Calculated properties

We ran ωB97M-V//r²SCAN+rVV10 on the etch step (*Si)SiCl3 + HCl(g) → *SiH + SiCl4(g) (HCl breaking the last Si-Si back bond; once the site has reacted with 2 HCl) on Si(100)-(2×1):H with one H on each dimer atom (1.18 nm² supercell) (remark: not checked against measurements; includes a rearrangement after desorption; other bonds change too) and found that its desorption energy of the gaseous product is -1.32 eV.
We ran RPBE//r²SCAN+rVV10 on the etch step (*N)2SiF2 + HF(g) + MeOH(g) → (*N)SiF3 + *NH + CH3OH(g) (HF breaking the Si-N back bond, with MeOH as the proton's relay; once the site has reacted with 1 HF; the site also has a dative bond to *NH2) on β-Si₃N₄(0001) surface with 6.0 NH₂ groups and 6.0 NH groups per nm² (cell area 1.50 nm²) (remark: not checked against measurements; a better way to the gas may need less) and found that its desorption energy of the gaseous product is 0.07 eV.
When the reaction O-H* + O-W(NtBu)2(NMe2)* → (O)2W(NtBu)2* + HNMe2 (later ligand exchange; following O-H* + W(NtBu)2(NMe2)2 → O-W(NtBu)2(NMe2)* + HNMe2; the grafted W is bonded to one O and one OH of the surface) on a-InGaZnO₄ with 6.9 OH/nm² (1.16 nm² supercell) is calculated with ωB97M-V//r²SCAN+rVV10 (remark: not checked against measurements; includes a rearrangement after desorption; one patch of a glass that a learned potential made), the desorption energy of the gaseous product is -0.38 eV.
We ran HSE06-D3(BJ)//r²SCAN+rVV10 on the etch step *Ga + *NH2 + HF(g) → *Ga-F + NH3(g) (HF turning NH2 into NH3) on GaN(0001), with NH2 on three in four of the top Ga atoms and NH3 on the rest (1.05 nm² cell) (remark: not checked against measurements; includes a rearrangement after desorption; the polar slab has an unscreened field) and found that its desorption energy of the gaseous product is -1.17 eV.
We ran HSE06-D3(BJ)//r²SCAN+rVV10 on the etch step *OH + *OH → *O + H2O(g) (H2O forming from OH and a neighbouring OH; once the site has reacted with 2 HBr) on bare (001) surface of monoclinic HfO₂ (1.06 nm² supercell) (remark: not checked against measurements; the product is barely a minimum; the surface is metastable, as it has a lower form) and found that its desorption energy of the gaseous product is 0.41 eV.
When the reaction O-H* + (O)2Zr(NMe2)2* → (O)3Zr(NMe2)* + HNMe2 (later ligand exchange; following O-H* + Zr(NMe2)4 → O-Zr(NMe2)3* + HNMe2 and then O-H* + O-Zr(NMe2)3* → (O)2Zr(NMe2)2* + HNMe2; the grafted Zr is bonded to four O of the surface) on hydroxylated monoclinic-phase ZrO₂ (1̄11), bridging OH site density 4.5 per nm² (1.33 nm² supercell) is calculated with ωB97M-V//r²SCAN+rVV10 (remark: not checked against measurements; may be largely strain), the desorption energy of the gaseous product is 1.70 eV.
When the reaction NH3(g) + CH3* → NH2* + CH4(g) (exchange with a surface group; the molecule's H atom bonds to the surface group's C atom, and the rest of the molecule stays on the surface) at a surface Ga atom on Al₀.₂₅Ga₀.₇₅N(0001) surface with spectator H adatoms away from the reaction site (3/4 ML H, with an H-terminated Ga neighbour, 1.04 nm² supercell) is calculated with RPBE//r²SCAN+rVV10 (remark: not checked against measurements; includes a rearrangement after desorption; one random arrangement of the alloy), the desorption energy of the gaseous product is -0.62 eV.
We ran r²SCAN+rVV10 on the etch step *RuO3 + *Cl → RuO3Cl(g) (the Ru is an adatom, and takes Cl from the terrace) on Ru(0001) with a terrace Cl coverage of 4.0 nm⁻² (1.01 nm² supercell) (remark: not checked against measurements; the open-shell product is less sure; the product is barely a minimum) and found that its desorption energy of the gaseous product is 5.42 eV.
When the reaction PH3(g) + Cl* → PH2* + HCl(g) (exchange with a surface group; the two bonds swap partners) at a surface Ge atom next to Ge on Si(001)-2x1:Cl (2.36 nm² supercell) is calculated with RPBE//r²SCAN+rVV10 (remark: not checked against measurements; includes a rearrangement after desorption), the desorption energy of the gaseous product is -1.07 eV.
When the etch step (*O)3Si(OH) + SF4(g) → (*O)3SiF + SF3(OH)(g) (SF4 replacing OH) on a-SiO₂ with 4.1 OH/nm² (Si site, starting Si-O bonds (Å): 1.59, 1.61, 1.64, 1.65, cell 1.45 nm²) is calculated with r²SCAN+rVV10 (remark: not checked against measurements; a better way to the gas may need less; one patch of a glass that a learned potential made; one site of one small amorphous model; the surface is metastable, as it has a lower form), the desorption energy of the gaseous product is 0.28 eV.
We ran r²SCAN+rVV10 on the etch step *Ti + *NH2 + HF(g) → *Ti-F + NH3(g) (HF turning NH2 into NH3; once the site has reacted with 1 HF) on TiN(111), with a full layer of NH in the places of the next N (0.93 nm² cell) (remark: not checked against measurements; a better way to the gas may need less) and found that its desorption energy of the gaseous product is 1.07 eV.
When the reaction Cl* + H* → HCl(g) (recombinative desorption) at neighbouring atoms of two dimers in one row (Si-Cl and Si-H) on H-precovered Si(001)-(2×1), reaction site excepted, with one As atom in the subsurface directly under the site (2.36 nm² supercell) is calculated with HSE06-D3(BJ)//r²SCAN+rVV10 (remark: not checked against measurements), the desorption energy of the gaseous product is 0.29 eV.
When the etch step *NbO + *F → NbOF(g) (the Nb is an adatom, and takes F from the terrace) on Nb(110) with a terrace F coverage of 7.3 nm⁻² (1.23 nm² supercell) is calculated with RPBE//r²SCAN+rVV10 (remark: not checked against measurements; the open-shell product is less sure), the desorption energy of the gaseous product is 3.36 eV and the desorption energy of the gaseous product (from its lowest adsorbed form found) is 3.66 eV.
When the reaction O-H* + Ir(acac)3 → O-Ir(acac)2* + Hacac (first ligand exchange) on hydroxylated α-Al₂O₃ substrate, (0001) face, bridging OH site density 15.3 nm⁻² (1.37 nm² supercell) is calculated with rev-vdW-DF2//r²SCAN+rVV10 (remark: not checked against measurements), the desorption energy of the gaseous product is 1.38 eV.
We ran r²SCAN+rVV10 on the etch step *Ti + *OH + HF(g) → *Ti-F + H2O(g) (HF turning OH into H2O; once the site has reacted with 1 HF) on bare anatase TiO2(101) (1.16 nm² cell) (remark: not checked against measurements; a better way to the gas may need less) and found that its desorption energy of the gaseous product is 0.87 eV.
When the etch step (*Ge)GeCl3 + *Ge-Cl → *Ge-*Ge + GeCl4(g), where the two that stay were already bonded before the step (GeCl4 leaving, with a neighbour's Cl; once the site has reacted with 2 Cl2) on Ge(100)-(2×1):Cl with one Cl on each dimer atom (1.28 nm² supercell) is calculated with HSE06-D3(BJ)//r²SCAN+rVV10 (remark: r2SCAN+rVV10 missed its lab check on desorption; includes a rearrangement after desorption; includes the strain of a crowded layer), the desorption energy of the gaseous product is 0.05 eV.
When the etch step *MoOF2 + *F → MoOF3(g) (the Mo is an adatom, and takes F from the terrace) on Mo(110) with a terrace F coverage of 8.0 nm⁻² (1.12 nm² supercell) is calculated with RPBE//r²SCAN+rVV10 (remark: not checked against measurements; a structure isn't fully relaxed; the open-shell product is less sure), the desorption energy of the gaseous product is 1.55 eV and the desorption energy of the gaseous product (from its lowest adsorbed form found) is 1.84 eV.
When the etch step *CoCl + *Cl → CoCl2(g) (the Co is an adatom, and takes Cl from the terrace) on Co(0001) with a terrace Cl coverage of 7.1 nm⁻² (0.84 nm² supercell) is calculated with r²SCAN+rVV10 (remark: not checked against measurements; the open-shell product is less sure; the product is barely a minimum), the desorption energy of the gaseous product is 2.31 eV.
We ran RPBE//r²SCAN+rVV10 on the etch step *WOF + *F → WOF2(g) (the W is an adatom, and takes F from the terrace) on W(110) with 8.0 F per nm² on its terrace (1.13 nm² cell) (remark: not checked against measurements; a structure isn't fully relaxed; its electronic state is in doubt; other bonds change too; the open-shell product is less sure; the product is barely a minimum) and found that its desorption energy of the gaseous product is 1.80 eV.
We ran HSE06-D3(BJ)//r²SCAN+rVV10 on the reaction NH3(g) + CH3* → NH2* + CH4(g) (exchange with a surface group; the molecule's H atom bonds to the surface group's C atom, and the rest of the molecule stays on the surface) at a surface Ga atom on Sc-substituted GaN(0001) (one Sc at the closest equivalent top-layer position with no bond to the reaction site, surface otherwise H-covered) (3/4 ML H, with an H-terminated Ga neighbour, 1.05 nm² supercell) (remark: not checked against measurements; includes a rearrangement after desorption; the surface rearranged as it relaxed) and found that its desorption energy of the gaseous product is -0.09 eV.
When the etch step *RhCl2 + *Cl → RhCl3(g) (the Rh is an adatom, and takes Cl from the terrace) on Rh(111) with a terrace Cl coverage of 6.0 nm⁻² (0.99 nm² supercell) is calculated with r²SCAN+rVV10 (remark: not checked against measurements; its electronic state is in doubt; r2SCAN+rVV10's magnetism here may be an artefact; the open-shell product is less sure), the desorption energy of the gaseous product is 3.83 eV and the desorption energy of the gaseous product (from its lowest adsorbed form found) is 4.00 eV.